Formula	Symmetry	Theory	e-ph-limited resistivity at 300 K, minimised over current direction [uOhm cm]	Resistivity anisotropy ρ_max/ρ_min	Phonon-limited electrical resistivity at 77 K from the Ziman formula [uOhm cm]	Phonon-limited temperature coefficient of resistivity α (300 K) [% per K]	Electron momentum relaxation time at 300 K (Drude model) [fs]	Drude plasma frequency ω_p from PBEsol [eV]
CaTh3As4	Pm-3m	DFT (PBEsol)	17.67	1.00	3.06	0.35	17.4	3.99